compound	symmetry	system	functional	remark	result	measured
tetragonal Y4Te7	P-42m, no. 111	-	r²SCAN+rVV10	-	shear modulus 33 GPa; Young's modulus 83 GPa	-
W2NiB2	Immm	-	r2SCAN meta-GGA	-	volume 10.2 Å³ per atom	-
BaSn4O9	P321	(12-31) surface	r2SCAN meta-GGA	may be polar	surface energy 0.96 J/m²	-
orthorhombic MgV2O5	Cmcm, no. 63	-	HSE06, on the structure from r²SCAN+U	-	electronic permittivity 3.40	-
Ti(SeO3)2	P21/c	-	Boltzmann equation in r²SCAN	-	share of the lattice thermal conductivity that is tunnelling between modes at 300 K by the Boltzmann equation in r2SCAN 36.03 %; ratio of the lattice thermal conductivity in r2SCAN at 300 K in the best direction to that in the worst 1.69; lattice thermal conductivity in r2SCAN at 300 K in the worst direction 1.08 W/(m K); mean width of the phonons, as a share of their frequency, in r2SCAN at 300 K 5.2 %; mean lattice thermal conductivity at 300 K by the Boltzmann equation in r2SCAN 1.47 W/(m K)	-
orthorhombic PrPd2Ga	Pnma, no. 62	(101) face	r2SCAN meta-GGA	-	surface energy 1.12 J/m²	-
cubic BaSrZrNbO6	F-43m, no. 216	-	r2SCAN meta-GGA	-	magnetic moment 0.00 μB per atom	-
orthorhombic In8SiO14	Pmc21, no. 26	(010) face	r2SCAN meta-GGA	-	work function 5.90 eV	-
Hg2CdS3	Cc	-	r²SCAN's bands fitted to HSE06's (with spin-orbit coupling)	-	band gap of the bands used, in HSE06 with spin-orbit coupling 0.94 eV	-
AuInSe2	R-3m	temperature: 300	r2SCAN meta-GGA	-	lattice thermal conductivity along c at 300 K by the Boltzmann equation in r2SCAN 6.11 W/(m K)	-
YSb3Se6	P21/m	temperature: 300	r²SCAN+rVV10	-	lattice thermal conductivity in its best direction at 300 K by the Boltzmann equation in r2SCAN 2.34 W/(m K); mean lattice thermal conductivity with one isotope of each element at 300 K by the Boltzmann equation in r2SCAN 1.25 W/(m K); share of the heat-carrying phonons' scattering that is by four-phonon collisions at 300 K by the Boltzmann equation in r2SCAN 7.6 %; free path beyond which half of the heat is carried at 300 K by the Boltzmann equation in r2SCAN 18.9 nm; lattice thermal conductivity along a at 300 K by the Boltzmann equation in r2SCAN 0.76 W/(m K); lattice thermal conductivity along b at 300 K by the Boltzmann equation in r2SCAN 2.34 W/(m K)	-
monoclinic Y6RuSe5	C2/m, no. 12	(10-1) face	r2SCAN meta-GGA	-	work function 2.93 eV	-
monoclinic SbTeSe4	P2/m, no. 10	-	vdW-DF-cx	-	calculated band gap 0.00 eV	-
monoclinic CaSc2Te4	P2/m, no. 10	temperature: 300, mass of: Ca, mass: 207.0	Boltzmann equation in the hybrid HSE06, with Ca's mass set to 207	-	share of the lattice thermal conductivity that is tunnelling between modes at 300 K by the Boltzmann equation in HSE06, with one element's mass changed 3.76 %; share of the heat-carrying phonons' scattering that is by four-phonon collisions at 300 K by the Boltzmann equation in HSE06, with one element's mass changed 6.7 %; free path beyond which half of the heat is carried at 300 K by the Boltzmann equation in HSE06, with one element's mass changed 22.9 nm; lattice thermal conductivity along a at 300 K by the Boltzmann equation in HSE06, with one element's mass changed 2.41 W/(m K); lattice thermal conductivity along b at 300 K by the Boltzmann equation in HSE06, with one element's mass changed 2.81 W/(m K); lattice thermal conductivity along c at 300 K by the Boltzmann equation in HSE06, with one element's mass changed 1.63 W/(m K)	-
orthorhombic HfZr2N4	Pnma, no. 62	temperature: 300	r2SCAN meta-GGA	-	lattice thermal conductivity in its best direction at 300 K by the Boltzmann equation in r2SCAN 12.62 W/(m K); mean lattice thermal conductivity with one isotope of each element at 300 K by the Boltzmann equation in r2SCAN 7.27 W/(m K); share of the heat-carrying phonons' scattering that is by four-phonon collisions at 300 K by the Boltzmann equation in r2SCAN 4.1 %; free path beyond which half of the heat is carried at 300 K by the Boltzmann equation in r2SCAN 16.0 nm; lattice thermal conductivity along a at 300 K by the Boltzmann equation in r2SCAN 4.99 W/(m K); lattice thermal conductivity along b at 300 K by the Boltzmann equation in r2SCAN 12.62 W/(m K)	-
pucherite (BiVO4)	-	-	r2SCAN meta-GGA	-	highest vibration at Γ, without the longitudinal shift 897 cm⁻¹; strongest Raman line between 120 and 400 cm⁻¹ 356 cm⁻¹; scattering efficiency of the strongest Raman line between 120 and 400 cm⁻¹ 831.4 10⁻⁹ per cm and steradian; share of the strongest Raman line between 120 and 400 cm⁻¹ in the spectrum's area 14 %; scattering efficiency of all the Raman lines between 120 and 400 cm⁻¹, longitudinal ones aside 1930.8 10⁻⁹ per cm and steradian	BiVO4 (C2/c): highest zone-centre phonon 820 cm⁻¹ (powder, symmetric V-O stretching, Raman-active modes only, Raman spectroscopy)